Q: What does PBEsol give for Cu4CdHgSn2Se4Te4 [Amm2]?
A: The mean atomic volume is 27 Å3/atom.

Task: estimate the PBEsol result for tetragonal intermetallic Mg4TiAg5 [P4/mmm, No. 123].
Answer: mean atomic volume 17 Å3/atom

Task: estimate the r²SCAN result for orthorhombic hafnium tantalum vanadium oxide HfTa2VO8 [C222, No. 21] (under 6 GPa pressure).
Answer: net spin moment 0.2 μ_B/atom

Task: estimate the PBEsol result for tetragonal zirconium nickel silicide ZrNi2Si3 [I4/mmm, No. 139].
Answer: electronic DOS in a window of about ±0.4 eV centered on the Fermi energy 0.377 states/eV per atom

Q: What does RS-DDH give for monoclinic C6H7N3O3 [P21/c, No. 14] (biaxially strained by +1.6% in the (001) plane, cell otherwise fixed)?
A: The calculated minimum direct energy gap is 5.893 eV.

Q: What does PBEsol+SOC give for orthorhombic uranium oxide U3O8 [Cmmm, No. 65] (Cmmm starting structure) (remark: doubtful)?
A: The net spin moment is 0.1 μ_B/atom.

Q: What does PET-OMat-S (machine-learned potential) give for ErOF [R-3m] (-1% biaxial strain in the (0001) plane)?
A: The strain-induced change in total energy is 2.019 meV/atom and the average of the two in-plane principal stresses (tension taken as positive) is -2.523 GPa.

Task: estimate the MACE-MPA-0 (machine-learned potential) result for Nb5Pt2 [I4/mmm].
Answer: lowest zone-center optical phonon frequency (negative if imaginary) 62.81 1/cm